At the vdW-DF2 level, Mn<sub>2</sub>Co<sub>3</sub>Si (space group Cmmm) shows a net magnetic moment μ of 1.50 μ_B/atom. According to r²SCAN, Co substituting for Sn in Ta3Sn (space group Pm-3n) (12.5% Co) has an a-axis length of 5.267 Å, a mean dopant-site bond length (CN = 12) of 2.868 Å and an atomic volume change ΔΩ/Ω<sub>0</sub> of -1.586 %. At the HSE06 level, an Au<sub>Hg</sub> center in CsHg<sub>2</sub>InSe<sub>4</sub> (space group I222) (1 in 8) shows a theoretical largest spacing between adjacent energy levels near the Fermi level of 1.685 eV, a theoretical energy of the lowest unoccupied state relative to the highest occupied state of 0.631 eV, a total magnetization of the cell of 1 Bohr magnetons and a highest spin moment of any atom of 0.233 Bohr magnetons. At the PET-OMat-S (machine-learned potential) level, Ru<sub>2</sub>Ir<sub>3</sub>Co<sub>2</sub> (space group C2/m) shows a K<sub>0</sub> of 255 GPa. According to HSE06, the CoCu<sub>5</sub>Sn<sub>6</sub> (11-20) surface (space group R-3) (10.6 Å film) (remark: doubtful: it includes the strain energy of another functional's geometry) has a surface formation energy of 1.00 J m-2. At the HSE12s level, the (010) facet of copper germanium telluride (Cu<sub>2</sub>GeTe<sub>3</sub>) (space group Imm2) (18.8 Å film) shows a density of states within about 0.2 eV of the Fermi energy of 0.064 states/eV per atom. According to BLYP, a neutral O<sub>i</sub> center in VNi<sub>14</sub>Ge (space group P4/mmm) (32-atom cell, from the pure elements) (remark: doubtful: it includes the strain energy of another functional's geometry) has an E<sub>f</sub> of 0.88 eV. At the PBEsol level, a neutral v<sub>Al</sub> center (12-fold site) in ScV<sub>4</sub>Al<sub>8</sub> (space group I4/mmm) (26-atom cell, from the pure elements) shows an E<sub>f</sub> of 3.04 eV. At the rVV10 level, a nanosheet of ordered SnS<sub>1.5</sub>Te<sub>0.5</sub> (space group Pmc2<sub>1</sub>) (2 layers) shows a theoretical VBM–CBM gap of 0.00 eV. At the PBEsol level, the Y<sub>3</sub>Fe<sub>4</sub>Ga<sub>4</sub> (001) surface (space group I-43m) (3.6 Å film) shows a theoretical VBM–CBM gap of 0.00 eV. According to PET-OMAD-S (machine-learned potential), ordered GaP<sub>0.4</sub>Sb<sub>0.6</sub> (space group Imm2) has a lowest optical phonon frequency at Γ (imaginary shown as negative) of 49.92 cm^-1. At the HSE06 level, Ga<sub>4</sub>AlBAs<sub>4</sub>Sb<sub>2</sub> (space group Cm) shows a mass density of 5.179 g/cc, a nearest-neighbor distance averaged over all atoms of 2.335 Å, an a-axis length of 6.969 Å, a b of 12.02 Å, a length of lattice vector c of 6.968 Å and a lattice angle β of the conventional cell of 109.1 °.